* wurtzite-phase Al$_{0.67}$Sc$_{0.33}$N (0001) layer between two grounded Ru (0001) contacts, 8 cation planes thick, ordered alloy with zigzag chains of the rarer cation, hcp Ru strained to fit the film, abrupt single-domain model, with 1/3 N removed for each outermost cation at its top interface, polarized away from the top interface: r2SCAN+rVV10 (remark: not checked against measurements; includes any change in the interface's reconstruction) energy change from the stoichiometric interface (relative to N2 at 0 K, uncorrected) 2.09 eV per N removed